Relaxed structures from a DFT study of the recoil ejection of NH3 from the surface of initially bare β-Si3N4(10-10), then modified (added HF: 6.8 per nm²)

They can include metastable forms, forms that only their symmetry keeps from distorting, and reference structures, such as a clean host or a free molecule. Many lattices were held, and may come from another functional. Learned potentials proposed many of the starting structures, and made any amorphous part.

A slab (9 F, 21 H, 48 N and 36 Si atoms), relaxed in r2SCAN with the first 48 atoms held:
114
Lattice="11.5584 0 0 -1.5723 11.451 0 0 0 23.8" pbc="T T F"
H 10.957 0.417 2
H 8.768 2.325 2
H 6.58 4.234 2
H 4.391 6.142 2
H 2.203 8.051 2
H 0.014 9.96 2
H 4.838 0.961 3.159
H 2.649 2.869 3.159
H 0.461 4.778 3.159
H 9.831 6.686 3.159
H 7.642 8.595 3.159
H 5.454 10.504 3.159
Si 10.872 0.317 3.477
Si 8.683 2.225 3.477
Si 6.495 4.134 3.477
Si 4.306 6.042 3.477
Si 2.118 7.951 3.477
Si -0.071 9.859 3.477
N 5.232 0.477 3.956
N 9.247 0.663 3.975
N 3.044 2.386 3.956
N 7.058 2.571 3.975
N 0.855 4.294 3.956
N 4.87 4.48 3.975
N 10.225 6.203 3.956
N 2.681 6.388 3.975
N 8.037 8.111 3.956
N 0.493 8.297 3.975
N 5.848 10.02 3.956
N 9.863 10.205 3.975
N 0.355 1.511 4.179
N 9.725 3.42 4.179
N 7.536 5.328 4.179
N 5.348 7.237 4.179
N 3.159 9.145 4.179
N 0.971 11.054 4.179
Si 1.998 1.187 4.629
Si -0.191 3.095 4.629
Si 9.18 5.003 4.629
Si 6.991 6.912 4.629
Si 4.803 8.82 4.629
Si 2.614 10.729 4.629
Si 6.138 1.516 4.997
Si 3.95 3.425 4.997
Si 1.761 5.333 4.997
Si -0.427 7.242 4.997
Si 8.943 9.15 4.997
Si 6.754 11.059 4.997
N 7.265 0.597 5.944
N 5.084 2.517 5.946
N 2.893 4.431 5.941
N 0.694 6.328 5.945
N 7.825 10.1 5.936
N 10.061 8.25 5.96
F 11.314 0.184 6.432
N 2.154 1.338 6.37
N -0.086 3.189 6.38
N 9.276 5.081 6.361
N 7.108 7.014 6.371
N 4.904 8.917 6.368
N 2.728 10.833 6.373
Si 3.279 0.424 7.325
Si 1.091 2.335 7.337
Si 10.444 4.227 7.332
Si 8.239 6.095 7.325
Si 6.011 7.976 7.287
Si 3.879 9.949 7.338
Si 8.6 10.861 7.259
Si 7.475 0.744 7.659
Si 5.25 2.665 7.667
Si 3.05 4.596 7.659
Si 0.839 6.5 7.67
Si 10.162 8.336 7.695
N 9.175 0.545 8.06
N 6.905 2.327 8.125
N 4.692 4.251 8.127
N 2.489 6.182 8.117
N 0.281 8.089 8.133
N 4.239 1.454 8.289
N 2.027 3.402 8.279
N -0.196 5.301 8.29
N 9.148 7.121 8.325
F 6.835 8.921 8.289
N 9.497 9.824 8.257
N 4.911 10.949 8.284
N 7.331 5.081 8.403
N 5.129 6.988 8.388
N 2.951 8.943 8.424
N 9.566 3.25 8.488
N 0.826 10.919 8.512
N 0.271 1.435 8.64
Si 7.907 3.526 8.839
Si 5.707 5.431 8.834
Si 3.505 7.361 8.831
Si 1.295 9.293 8.841
Si 10.151 1.693 8.926
H 9.005 9.636 9.13
H 4.104 1.403 9.292
H 1.872 3.371 9.28
H -0.5 5.377 9.258
H 9.329 6.752 9.265
H 4.805 10.872 9.29
Si 1.296 0.353 9.51
F 7.743 3.381 10.427
F 5.6 5.313 10.423
F 3.394 7.204 10.415
F 1.166 9.121 10.427
F 2.198 1.26 10.483
F 9.898 1.466 10.484
F -1.078 10.911 10.54
N 9.566 5.744 11.085
H 9.744 4.763 11.295
H 8.576 5.877 11.293
H 10.082 6.29 11.773
